{"formula": "bare Cu(111)", "case": "reaction RuO4 → RuO3* + O* at a full inhibitor layer of butylphosphonic acid (bound by BuPO3H2 → PC4H10O3* + ½ H2; 5.4 per nm²), 1.48 nm² cell, gas at 10 Pa", "xc": "transition-state theory on rev-vdW-DF2//r2SCAN+rVV10", "remark": "not checked against measurements; a higher saddle may lie on the way; from a constrained structure, not a true saddle; the adsorbed precursor is ionized, so this holds only at about one per cell; the inhibitors move aside, over an unknown barrier; with estimated vibrations", "log10 of the surface reaction rate constant relative to the adsorbed state, k in s⁻¹, T = 250 °C": -11.9}
{"formula": "amorphous Si3N4 with surface densities of 4.3 NH2 and 4.3 NH per nm²", "case": "reaction [C2H3O2]* + Hf(OtBu)4 → OtBu* + [C2H3O2]Hf(OtBu)3 (Hf(OtBu)4 = tetrakis(tert-butoxo)hafnium) at a full inhibitor layer of acetic acid (bound by AcOH + NH2* → C2H3O2* + NH3; 4.3 per nm²), less one molecule per cell,, 1.16 nm² supercell, gas pressure 10 Pa", "xc": "transition-state theory on rev-vdW-DF2//r2SCAN+rVV10", "remark": "not checked against measurements; an unconfirmed saddle; crowded by its periodic images; its edge-sharing tetrahedra may be unusually reactive; one patch of a glass that a learned potential made; the slab has a lower form; with estimated vibrations", "log10 of the surface reaction rate constant relative to the adsorbed state, k in s⁻¹, T = 250 °C": -18.5}
{"formula": "amorphous SiO2 with 4.1 OH/nm²", "case": "reaction O-H* + RuO4 → O-RuO3(OH)* at a full inhibitor layer of 1,3-dimethylimidazol-2-ylidene (bound by IMe + H* → C5H9N2*; 0.7 per nm²), 1.45 nm² supercell, gas pressure 10 Pa", "xc": "transition-state theory on optB88-vdW//r2SCAN+rVV10", "remark": "not checked against measurements; one patch of a glass that a learned potential made; the slab has a lower form; with estimated vibrations", "log10 of the surface reaction rate constant relative to the adsorbed state, k in s⁻¹, T = 250 °C": -0.7}
{"formula": "amorphous HfO2 with 6.7 OH/nm²", "case": "reaction [C2H3O2]* + HfCp2Me2 → Me* + [C2H3O2]Hf(C5H5)2Me* (HfCp2Me2 = bis(cyclopentadienyl)dimethylhafnium) at a full inhibitor layer of acetic acid (bound by AcOH + OH* → C2H3O2* + H2O; 6.7 per nm²), less one molecule per cell,, 1.19 nm² supercell, gas pressure 10 Pa", "xc": "transition-state theory on rev-vdW-DF2//r2SCAN+rVV10", "remark": "not checked against measurements; an unconfirmed saddle; one patch of a glass that a learned potential made; with estimated vibrations", "log10 of the surface reaction rate constant relative to the adsorbed state, k in s⁻¹, T = 250 °C": -3.9}